Simulation summary

Task: estimate the GGA-PBEsol result for trigonal Ti3Nb3Al2C4 in P-3m1, No. 164.
Answer: density of states within about 0.4 eV of the Fermi level 0.309 states/eV per atom

Task: estimate the r²SCAN result for tetragonal Ba3Mo2O7 in I4/mmm, No. 139 (-3% biaxial strain in the (110) plane).
Answer: density of states within about 0.4 eV of the Fermi level 0.338 states/eV per atom

Q: What does optB88-vdW give for monoclinic WReSe4 in P2_1/m, No. 11 (at 2 GPa)?
A: The density of states within about 0.4 eV of the Fermi level is 0.330 states/eV per atom.

Q: What does r2SCAN+rVV10 give for trigonal Sb4SeS in P-3m1, No. 164 (on the lattice of Bi4SeS) (remark: doubtful)?
A: The density of states within about 0.4 eV of the Fermi level is 0.441 states/eV per atom.